DFT results

Task: estimate the r2SCAN result for an In atom (with a share of the trapped electrons; neighbours O at 2.12, 2.16 and 2.28 Å; nearest metal Zn at 2.60 Å; 1.79 Å from the defect) at an O vacancy (charge 0; the missing O was bonded to 1 In and 2 Zn; nearest metals Zn at 1.6 Å, In at 1.8 Å, Zn at 2.1 Å, Zn at 3.8 Å and In at 4.0 Å) in amorphous InGaZnO₄ with a low mass density of 5.24 g cm⁻³ (remark: a learned potential made the glass).
Answer: additional s electron count in the atom's sphere compared with its defect-free value 0.19

Q: What does r2SCAN+rVV10 give for the reaction [C6H4N3]* + Hf(NMe2)4 → NMe2* + [C6H4N3]Hf(NMe2)3 (Hf(NMe2)4 = tetrakis(dimethylamido)hafnium) at a full inhibitor layer of benzotriazole (bound by benzotriazole + OH* → C6H4N3* + H2O; 2.1 per nm²) on a-SiO₂ with an OH site density of 4.1 sites/nm² (1.45 nm² cell) (remark: not checked against measurements; one patch of a glass that a learned potential made; the slab has a lower form)?
A: The energy of the adsorbed products relative to the separated reactants is -1.69 eV and the net reaction energy with reactants and products at infinite separation is -0.51 eV.

Task: estimate the rev-vdW-DF2//r2SCAN+rVV10 result for the reaction C6H11O* + H2 → C6H12O + H* at a full inhibitor layer of 3-hexyne (bound by hexyne + H* → C6H11*; 2.5 per nm²) on a-HfO₂ with an OH site density of 6.7 sites/nm² (1.19 nm² cell) (remark: r2SCAN+rVV10 missed its lab check on layers' densities and losses; one patch of a glass that a learned potential made; the reference surface relaxed to a lower form).
Answer: energy of the adsorbed products relative to the separated reactants 1.08 eV, net reaction energy with reactants and products at infinite separation 2.14 eV and gaseous product desorption energy 1.06 eV